Compound	Space group	Case	Functional	Remark	Result
In3Ga5P8	Cm	neutral P-on-Ga antisite (site 2 of 5), 48-atom cell	HSE	-	calculated width of the largest electronic gap close to E<sub>F</sub> 0.490 eV; calculated energy gap between occupied and unoccupied states 0.490 eV
TaNiCu	P-6m2	(11-20) face, 8.3 Å thick	WC	-	work function 4.62 eV
YAg<sub>2</sub>Si<sub>2</sub>	I4/mmm	neutral antisite Si on the Ag sublattice, 25-atom cell, μ<sub>i</sub> = μ<sub>i</sub>(pure element)	r²SCAN	-	formation energy 1.47 eV
BaLaCo<sub>2</sub>O<sub>5</sub>	P4/mmm	-	r²SCAN	-	V/N 13.2 Å³/atom
CaLaZn	I4mm	(110) surface, 7.6 Å film	r²SCAN+SOC	-	work function 2.82 eV
Mg<sub>3</sub>Cd<sub>2</sub>Zn<sub>2</sub>O<sub>7</sub>	Cm	neutral missing Zn atom (site 1 of 2), 42-atom supercell	r²SCAN	-	average outward relaxation of the first-neighbor shell around the defect 0.219 Å; largest displacement magnitude among host-lattice atoms 0.297 Å
Co<sub>2</sub>NiCu<sub>2</sub>	I4mm	(110) face, 5.2 Å thick	HISS	doubtful: the cells may be in different spin or electronic states, so their differences needn't come from the stated change	net magnetic moment μ 0.98 Bohr magnetons per atom
YRh2PdGa4	R-3m	(11-20) surface, 4.2 Å film	r²SCAN	-	N(E) within ~0.2 eV of E<sub>F</sub> 0.553 states/eV per atom
GaAl5P5As	Pm	-	GW (G0W0@HSE06)	-	calculated width of the largest electronic gap close to E<sub>F</sub> 2.350 eV; calculated energy gap between occupied and unoccupied states 2.350 eV
MgB<sub>2</sub>C<sub>2</sub>	Pnnm	neutral missing B atom, 60-atom supercell	r²SCAN	-	total magnetization of the cell 1 Bohr magnetons; largest on-site spin moment 0.234 Bohr magnetons
monoclinic gadolinium niobate	-	(110) face, 9.6 Å thick	HSEsol	-	E<sub>vac</sub> − E<sub>VBM</sub> 6.21 eV
Fr<sub>2</sub>ScAgCl<sub>6</sub>	Fm-3m	-	PET-MAD-S 1.6+D3(BJ) (machine-learned potential)	-	aggregate compressional wave velocity V<sub>P</sub> 3.318 km s⁻¹; v<sub>t</sub> (polycrystal) 1.850 km s⁻¹; θ<sub>D</sub>^el 200.9 K
ordered ZrSe<sub>0.5</sub>Te<sub>0.25</sub>S<sub>1.25</sub>	Cm	-	rVV10	-	direction-averaged hole mass m<sub>h</sub> (harmonic mean) 0.364 m_e; VRH shear modulus G 21.13 GPa; Hill-averaged Young's modulus 52.45 GPa; maximum phonon frequency at Γ (simulation cell) 303.5 cm^-1; formation energy referenced to the Pm phases of Zr<sub>2</sub>SeTe<sub>3</sub> and Zr<sub>2</sub>SeS<sub>3</sub> 9.266 meV per atom; ν<sub>VRH</sub> 0.241
SrAg<sub>5</sub>Se<sub>4</sub>	Immm	neutral missing Se atom (4-fold site), 30-atom supercell	DFT-LDA	-	N(E) within ~0.4 eV of E<sub>F</sub> 0.285 states/eV per atom
TmZnSn<sub>2</sub>	P4/nmm	-	HISS	-	calculated band gap 0.00 eV
LaHBr<sub>2</sub>	P6<sub>3</sub>/mmc	free-standing 2D crystal, N = 3 layers	vdW-DF2	-	EA 4.04 eV
LaNiGe<sub>3</sub>	I4mm	Al at the Ge position (5-fold site), 1/15 substitution	optB86b-vdW	-	N(E) within ~0.4 eV of E<sub>F</sub> 0.312 states/eV per atom
OsTe2	Pnnm	-	HSE	-	calculated band gap 1.13 eV
BaFeTeO6	P312	neutral O vacancy, 27-atom cell	r²SCAN+rVV10	-	calculated width of the largest electronic gap close to E<sub>F</sub> 0.737 eV; calculated energy gap between occupied and unoccupied states 0.737 eV
Li<sub>6</sub>LaCeBi<sub>4</sub>	C2/m	-	HSE	doubtful: it includes the strain energy of another functional's geometry	formation energy from the elements -0.94 eV/atom
ZrNbCAs	P-3m1	-	BEEF-vdW	-	N(E) within ~0.2 eV of E<sub>F</sub> 0.197 states/eV per atom
WRuNiSi<sub>3</sub>	R3m	(11-20) face, 3.9 Å thick	r²SCAN	-	work function 4.78 eV
NiCu<sub>3</sub>Al	Cm	-	PBEsol+SOC	-	N(E) within ~0.4 eV of E<sub>F</sub> 0.602 states/eV per atom; largest on-site spin moment 0.183 Bohr magnetons; largest single-atom μ<sub>orb</sub> (magnitude) 0.015 Bohr magnetons
CuC3NH4I	-	sheet	HSE	-	EA 3.29 eV
Au<sub>3</sub>In	Pm-3m	neutral missing Au atom, 32-atom supercell, Au-rich conditions	GGA-PBEsol	doubtful	formation energy 0.17 eV
Cd2Hg3S3Se2	Imm2	As substituting for Se (site 2 of 2), 1 in 6	HSE	doubtful: a missing or small moment may come from starting with too little spin, or none	substitutional energy 2.12 eV
SrCu<sub>3</sub>O<sub>4</sub>	Pm-3n	Sb at the Cu position, 1/12 substitution	r²SCAN+SOC	-	substitutional energy -0.30 eV
VMo	Pm-3m	(110) face, 8.6 Å thick	DFT-LDA	-	work function 4.50 eV
Rb<sub>2</sub>PdSSe	Cm	-	MACE-MPA-0+D3(BJ) (machine-learned potential)	-	formation energy from the elements -0.95 eV/atom
Ni6Au2Sn4BiSb	P1	-	DFT-LDA	doubtful: it includes the strain energy of another functional's geometry	formation energy referenced to the Cm phases of Ni<sub>3</sub>AuSn<sub>2</sub>Sb and Ni<sub>3</sub>AuSn<sub>2</sub>Bi 0.569 meV per atom
Cd3ZnS3Te	P1	-	HSE	-	V/N 26.3 Å³/atom
Cs<sub>2</sub>MoBr<sub>6</sub>	Fm-3m	S at the Br position, 1/24 substitution	r²SCAN	-	a-axis length 10.83 Å; average nearest-neighbor distance at the doped site 2.116 Å; change in average atomic volume 0.360 %